Simulation summary

## Na10CuAgAs4 (space group P2/m)
WC results
theoretical E_gap: 0.34 eV

## rhombohedral RhCo₂NiAl₄(101̄0) surface (space group No. 166), 5.9 Å film
DFT (LDA) results
theoretical E_gap: 0.00 eV

## orthorhombic RbKC₂(010) surface (space group No. 62), 5.7 Å film
DFT (PBEsol) results
theoretical E_gap: 2.53 eV

## tetragonal Sc₃PdAg₂ (space group No. 123)
hybrid DFT (HSE06) results
theoretical E_gap: 0.00 eV

## AlIn2Ga5As7Sb (space group Pm)
DFT (PBEsol) results
theoretical E_gap: 0.00 eV

## Ra2AsI (space group R-3m), (11-20) surface, 7.4 Å film
HISS results
theoretical E_gap: 0.84 eV

## rhombohedral Y₄N₃(112̄0) surface (space group No. 166), 3.5 Å film
hybrid DFT (HSE06) results
theoretical E_gap: 0.00 eV

## monoclinic Sr₃PbCu₂O₆ (space group No. 5)
HSE12 results
remark: doubtful: the cells may be in different spin or electronic states, so their differences needn't come from the stated change
theoretical E_gap: 2.75 eV

## Ti3GaC (space group P4/mbm), (100) surface, 5.8 Å film
hybrid DFT (HSE06) results
theoretical E_gap: 0.00 eV

## MgCN2 (space group I-42d), (110) surface, 15.8 Å film
HISS results
remark: doubtful: the cells may differ in a second way, such as a distortion that only some of them made, so their differences needn't come from the stated change
theoretical E_gap: 5.96 eV

## hexagonal Al₂C (space group No. 194)
DFT (r2SCAN) results
remark: doubtful: the gap is so narrow that the bands may be crossed or inverted
theoretical E_gap: 0.07 eV

## cubic YAl(110) surface (space group No. 221), 5.0 Å film
hybrid DFT (HSE06) results
theoretical E_gap: 0.00 eV

## triclinic CsKC₂N₁₀O₄ (space group No. 1)
DD-RSH-CAM results
theoretical E_gap: 6.76 eV

## orthorhombic VPd₂ (space group No. 71)
HLE17 results
theoretical E_gap: 0.00 eV

## LaYInGa, (110) film, about 8 Å thick
HISS+SOC results
theoretical E_gap: 0.00 eV

## Ta3GeSi5 (space group C2), (001) surface, 6.6 Å film
DFT (r2SCAN) results
theoretical E_gap: 0.00 eV